* Bi₅SbAs₆ (#8): DFT-PBE Bi-site bond length averaged over the 5 nearest neighbours 3.191 Å
* TaSiC₂ (#160): optB88-vdW average volume per atom 12.4 Å3/atom
* Sc₄S₃Se₃, 2D sheet: DFT-HSE06 E_vac − E_VBM 7.09 eV
* hafnium titanium silicide (HfTi₇Si₈) (#69): DFT-r2SCAN density of states within about 0.4 eV of the Fermi energy 0.544 states/eV per atom
* α-Si3N4 (P31c), -1.6% biaxial strain in the (0001) plane: DFT-PBEsol lowest optical phonon frequency at Γ (imaginary shown as negative) 188.2 1/cm, average high-frequency dielectric constant 4.312; vs lab value: unstrained Si3N4 (amorphous): electronic permittivity = 3.8
* ZnSiN₂ (#166): DFT-PBEsol compression modulus 254 GPa
* Zn₂SSe (#156): DFT-PBE (remark: without LO-TO splitting) ω_max(Γ) 287 1/cm
* V2Mn3CoGa2 (R3m): DFT-PBEsol density of states within about 0.2 eV of the Fermi energy 0.489 states/eV per atom, near-E_F spin polarization -76.03 %, highest spin moment of any atom 1.219 μ_B
* titanium nickel silicide (Ti₃NiSi₄) (#6): DFT-PBEsol lattice parameter along the a axis 4.940 Å, b lattice parameter 3.869 Å, c lattice constant 5.907 Å, calculated density 4.751 g cm⁻³, mean NN distance 2.427 Å, interaxial angle β in the conventional cell 103.1 °
* titanium tantalum aluminum carbide (Ti₃Ta₃Al₂C₄) (#156): SevenNet-l3i5 (machine-learned potential) lowest optical phonon frequency at Γ (imaginary shown as negative) 39.62 1/cm
* Hf3SnO8 (Pmm2), +2% uniaxial strain along [100]: PET-OMAD-S (machine-learned potential) energy difference ΔE with respect to the unstrained lattice 2.590 meV per atom, uniaxial stress (+ tensile, − compressive) 3.733 GPa
* Sn2Te3S (Cm), -3% biaxial strain in the (010) plane: r²SCAN+D3(BJ) lattice parameter along the a axis 25.98 Å, b lattice parameter 4.101 Å, c lattice constant 6.747 Å, calculated density 6.217 g cm⁻³, mean NN distance 2.766 Å, distance from tellurium to the closest atom in its first coordination shell 2.861 Å
* calcium zinc oxide (CaZnO₂) (#115), ε_biax = -1.5% in the (001) plane: DFT-PBEsol computed band gap 1.48 eV
* rock-salt RbCl (Fm-3m): GW (G0W0@PBE) computed band gap 7.95 eV; vs lab value: band gap = 8.2 eV (rocksalt, 80 K, direct, Γ15(3/2)-Γ1 interband threshold, optical absorption)
* Al₄As₃Sb (#25): DFT-PBEsol compression modulus 67 GPa
* Ga₄TeSe₃ (#156): PBE+D3(BJ) compression modulus 30 GPa